## Mn$_{6}$Fe$_{4}$Ge$_{5}$Si in P1
r²SCAN results
cell volume per atom: 13.3 Å^3/atom

## Ba$_{2}$SrTi$_{2}$O$_{7}$ in P4/nmm
r²SCAN results
theoretical band gap E$_{g}$: 2.28 eV